{"formula": "Cs4Ga3BTe8", "sg": "Cc", "xc": "r²SCAN+rVV10", "formation enthalpy [eV/atom]": -0.8}